DFT results

[B(H2PO4)2(OH)(H2O)](aq), tetrahedral, singlet, ligand bound by 2 phosphoryl O, protonated at phosphoryl O ×4; ligand, in any protonation state: phosphate; ωB97M-V/SMD//B3LYP-D4 with no outer waters; partial charge on B from IAO population analysis: 0.91 e; IAO fragment charge averaged over the H2PO4 ligands: -0.44 e; IAO charge on the water ligand: 0.31 e; net charge of the coordinated OH group in the intrinsic atomic orbital basis: -0.33 e; maximum hydrogen IAO charge: 0.461 e